DFT results

amorphous InGaZnO$_{4}$ cooled from the melt at 3 K/ps, O atom (bonded to 2 In and 1 Ga; 2.60 Å from the defect) at an O vacancy holding two H (charge 0; as two H on metals; the missing O was bonded to 3 In and 1 Zn; nearest metals Zn at 1.9 Å, In at 2.2 Å, In at 2.2 Å, In at 2.3 Å and Ga at 3.1 Å) by r²SCAN (remark: such values missed their lab check; a learned potential made the glass) => quadrupole coupling C_Q of ¹⁷O 4.97 MHz, field-gradient asymmetry η 0.46